Computed values

r²SCAN+rVV10 gives Mg₂Cd₃TeS₄ (I4̄m2) (calculated at 300 K) a phonon frequency below which 50% of the heat is carried for a grain size of 100 nm of 59 1/cm and a phonon frequency below which 90% of the heat is carried for a grain size of 100 nm of 165 1/cm.
r²SCAN+rVV10 gives MnInAlSe₄ (I4̄) (calculated at 300 K) a phonon frequency below which 50% of the heat is carried for a grain size of 100 nm of 41 1/cm and a phonon frequency below which 90% of the heat is carried for a grain size of 100 nm of 84 1/cm.
r²SCAN+U predicts that MnIn2O4 (Fd-3m) (at 300 K) has a phonon frequency below which 50% of the heat is carried for a grain size of 100 nm of 77 1/cm and a phonon frequency below which 90% of the heat is carried for a grain size of 100 nm of 197 1/cm.
r2SCAN gives Ho2O2(SO4) (C2/c) (at 600 K) a phonon frequency below which 50% of the heat is carried for a grain size of 100 nm of 89 1/cm and a phonon frequency below which 90% of the heat is carried for a grain size of 100 nm of 525 1/cm.
r²SCAN+rVV10 predicts that Cu₂Al₂Te₃S (C2) (calculated at 300 K) has a phonon frequency below which 50% of the heat is carried for a grain size of 100 nm of 46 1/cm and a phonon frequency below which 90% of the heat is carried for a grain size of 100 nm of 94 1/cm.
r2SCAN predicts that AgRu₂(P₂O₇)₂ (P1̄) (calculated at 600 K) has a phonon frequency below which 50% of the heat is carried for a grain size of 100 nm of 121 1/cm and a phonon frequency below which 90% of the heat is carried for a grain size of 100 nm of 358 1/cm.
r²SCAN+rVV10 gives Ba₆Te₃SeS₂ (C2/m) (calculated at 600 K) a phonon frequency below which 50% of the heat is carried for a grain size of 100 nm of 43 1/cm and a phonon frequency below which 90% of the heat is carried for a grain size of 100 nm of 83 1/cm.
r²SCAN+U gives Ni₂PdF₈ (C2/m) (calculated at 600 K) a phonon frequency below which 50% of the heat is carried for a grain size of 100 nm of 62 1/cm and a phonon frequency below which 90% of the heat is carried for a grain size of 100 nm of 175 1/cm.
r2SCAN predicts that protoenstatite (magnesium metasilicate) (calculated at 600 K) has a phonon frequency below which 50% of the heat is carried for a grain size of 100 nm of 137 1/cm and a phonon frequency below which 90% of the heat is carried for a grain size of 100 nm of 504 1/cm.
r2SCAN gives LiBa₂Fe₂N₃ (C2/c) (calculated at 300 K) a phonon frequency below which 50% of the heat is carried for a grain size of 100 nm of 57 1/cm and a phonon frequency below which 90% of the heat is carried for a grain size of 100 nm of 169 1/cm.
r²SCAN+U predicts that BaCo(SeO₃)₂ (Pnma) (calculated at 300 K) has a phonon frequency below which 50% of the heat is carried for a grain size of 100 nm of 48 1/cm and a phonon frequency below which 90% of the heat is carried for a grain size of 100 nm of 156 1/cm.
r2SCAN gives Sn₃(P₂O₇)₂ (P2₁/c) (calculated at 300 K) a phonon frequency below which 50% of the heat is carried for a grain size of 100 nm of 39 1/cm and a phonon frequency below which 90% of the heat is carried for a grain size of 100 nm of 180 1/cm.
r2SCAN gives Ba₄YbRu₃O₁₂ (Cm) (calculated at 600 K) a phonon frequency below which 50% of the heat is carried for a grain size of 100 nm of 55 1/cm and a phonon frequency below which 90% of the heat is carried for a grain size of 100 nm of 203 1/cm.
r2SCAN predicts that Mg₂TiSnO₆ (R3) (calculated at 300 K) has a phonon frequency below which 50% of the heat is carried for a grain size of 100 nm of 104 1/cm and a phonon frequency below which 90% of the heat is carried for a grain size of 100 nm of 303 1/cm.
r2SCAN gives AgMgCr₄Se₈ (F4̄3m) (calculated at 600 K) a phonon frequency below which 50% of the heat is carried for a grain size of 100 nm of 41 1/cm and a phonon frequency below which 90% of the heat is carried for a grain size of 100 nm of 111 1/cm.
r2SCAN gives Mg₂GeS₄ (Pnma) (calculated at 300 K) a phonon frequency below which 50% of the heat is carried for a grain size of 100 nm of 68 1/cm and a phonon frequency below which 90% of the heat is carried for a grain size of 100 nm of 170 1/cm.